| formula | space group | system | method | remark | result |
|---|---|---|---|---|---|
| double perovskite La2NiRuO6 | - | nickel-site iron (Fe_Ni), 1/4 substitution | PBEsol | - | density of states within about 0.4 eV of the Fermi energy 0.444 states/eV per atom; spin polarization near the Fermi level -59.89 %; M_tot per cell 18 μB; maximum local spin moment 3.601 μB |
| Au1 Ca3 Cu3 Sc1 | #139 | - | r²SCAN | - | density of states within about 0.4 eV of the Fermi energy 0.657 states/eV per atom; enthalpy of mixing ΔH_mix from the P4/mmm end members Ca3ScAu4 and Ca3ScCu4 7.713 meV atom⁻¹ |
| NiSnSb | R-3m | In substituting for Sn, 25% In | OFR2 | - | density of states within about 0.4 eV of the Fermi energy 0.476 states/eV per atom |
| Ba1 Ga1 | #139 | - | PBEsol+D3(BJ) | doubtful: the cells may differ in a second way, such as a distortion that only some of them made, so their differences needn't come from the stated change | density of states within about 0.4 eV of the Fermi energy 0.733 states/eV per atom |
| PtNiCu2 | P4mm | - | PBEsol | - | density of states within about 0.4 eV of the Fermi energy 1.032 states/eV per atom; isotropic shear modulus μ (Hill approximation) 75.73 GPa; Young's modulus (Voigt–Reuss–Hill average) 202.5 GPa; elastic modulus C11 330.3 GPa; elastic modulus C12 131.2 GPa; elastic modulus C13 185.9 GPa |
| Ca1 N6 Zr5 | #12 | - | HISS | - | density of states within about 0.4 eV of the Fermi energy 0.219 states/eV per atom |
| Ag1 La2 Pt3 Si4 | #115 | - | vdW-DF-cx | - | density of states within about 0.4 eV of the Fermi energy 0.438 states/eV per atom; isotropic shear modulus μ (Hill approximation) 66.07 GPa; Young's modulus (Voigt–Reuss–Hill average) 172.0 GPa; elastic modulus C11 236.2 GPa; elastic modulus C12 77.91 GPa; elastic modulus C13 113.2 GPa |
| C3 Mo2 Ti2 | #166 | carbon-site nitrogen (N_C) (next to 6 Ti), 1/12 substitution | r2SCAN+SOC | - | density of states within about 0.4 eV of the Fermi energy 0.291 states/eV per atom |
| γ-Ti3O5 | - | titanium-site copper (Cu_Ti) (site 2 of 2), 1/12 substitution | HSE06 | - | density of states within about 0.4 eV of the Fermi energy 0.159 states/eV per atom |
| Se6 V1 Zr2 | #148 | - | PBEsol | - | density of states within about 0.4 eV of the Fermi energy 0.475 states/eV per atom; spin polarization near the Fermi level 67.29 %; maximum local spin moment 1.191 μB |
| Zr4Ti3N7 | P-1 | Bi substituting for Ti (site 2 of 2), 1 in 6 | BEEF-vdW | - | density of states within about 0.4 eV of the Fermi energy 0.382 states/eV per atom |
| B2 RhIn | - | - | optB88-vdW | - | density of states within about 0.4 eV of the Fermi energy 0.555 states/eV per atom |
| Mo1 N2 W2 Zr1 | #99 | nitrogen-site boron (B_N) (next to 1 Mo and 5 W), doped with 6.25% boron | r²SCAN | - | density of states within about 0.4 eV of the Fermi energy 0.575 states/eV per atom |
| Y5Sb3 | P63/mcm | La substituting for Y (15-fold site), 1 in 20 | r2SCAN+rVV10 | - | density of states within about 0.4 eV of the Fermi energy 0.723 states/eV per atom |
| Hf4 Mg1 S8 | #12 | - | r2SCAN+SOC | - | density of states within about 0.4 eV of the Fermi energy 0.341 states/eV per atom |
| Au1 Pt9 V2 | #123 | platinum-site cobalt (Co_Pt) (site 4 of 4), 1/18 substitution | r²SCAN | doubtful | density of states within about 0.4 eV of the Fermi energy 0.809 states/eV per atom; spin polarization near the Fermi level -8.20 %; M_tot per cell 2.866 μB; maximum local spin moment 2.173 μB |
| Ni7 Sn8 | #10 | neutral tin vacancy defect (Vac_Sn) (next to 5 Ni and 1 Sn), supercell size: 30 atoms | LDA | - | density of states within about 0.4 eV of the Fermi energy 0.517 states/eV per atom |
| Ca2Mg3Ga | R-3m | - | rev-vdW-DF2 | - | density of states within about 0.4 eV of the Fermi energy 0.640 states/eV per atom |
| YHf3N4 | P63/mmc | neutral Hf vacancy (site 2 of 2), 48-atom cell | PBEsol | - | density of states within about 0.4 eV of the Fermi energy 0.247 states/eV per atom |
| Ir3 Ru1 | #187 | - | HSE06 | - | density of states within about 0.4 eV of the Fermi energy 0.807 states/eV per atom |
| Co1 La5 Sn1 | #123 | neutral tin vacancy defect (Vac_Sn), supercell size: 28 atoms | PBEsol | - | density of states within about 0.4 eV of the Fermi energy 1.244 states/eV per atom |
| Al1 Si1 Ta4 | #97 | tantalum-site molybdenum (Mo_Ta), 1/16 substitution | r²SCAN | - | density of states within about 0.4 eV of the Fermi energy 0.586 states/eV per atom |
| SnSi4C2Ge3 | Cm | neutral Ge-on-C antisite, 30-atom cell | PBEsol | - | density of states within about 0.4 eV of the Fermi energy 0.164 states/eV per atom |
| Au1 Ba3 | #63 | - | r²SCAN | - | density of states within about 0.4 eV of the Fermi energy 1.210 states/eV per atom |
| Si2 Sn3 | #8 | silicon-site aluminum (Al_Si) (next to 1 Si and 3 Sn), 1/12 substitution | HSE06 | - | density of states within about 0.4 eV of the Fermi energy 0.122 states/eV per atom |
| Ta3Mn | Pm-3n | neutral Mn vacancy, 32-atom cell | AM05 | - | density of states within about 0.4 eV of the Fermi energy 1.028 states/eV per atom |
| Al6 Ni2 Pt1 Rh3 | #107 | - | PBEsol | - | density of states within about 0.4 eV of the Fermi energy 0.390 states/eV per atom; isotropic shear modulus μ (Hill approximation) 84.89 GPa; Young's modulus (Voigt–Reuss–Hill average) 222.6 GPa; highest zone-center phonon frequency of the computed cell 375.0 cm-1; enthalpy of mixing ΔH_mix from the P4/mmm end members Rh2NiAl3 and Pt2NiAl3 -2.429 meV atom⁻¹; Poisson's ratio (Voigt–Reuss–Hill average) 0.311 |
| YRh3P | I4mm | - | r²SCAN | - | density of states within about 0.4 eV of the Fermi energy 0.575 states/eV per atom |
| AgCuZnGeTe4 | I-4 | - | HSE06 | - | density of states within about 0.4 eV of the Fermi energy 0.028 states/eV per atom |
| Bi1 Ni6 Sn7 | #6 | - | r2SCAN+SOC | - | density of states within about 0.4 eV of the Fermi energy 0.419 states/eV per atom |
| Au6 Mg1 Zr1 | #12 | - | HSE06 | - | density of states within about 0.4 eV of the Fermi energy 0.289 states/eV per atom |
| EuPdP | P63/mmc | As substituting for P, 1 in 8 | PBEsol | - | density of states within about 0.4 eV of the Fermi energy 2.482 states/eV per atom; spin polarization near the Fermi level 87.30 %; M_tot per cell 52.95 μB; maximum local spin moment 6.625 μB |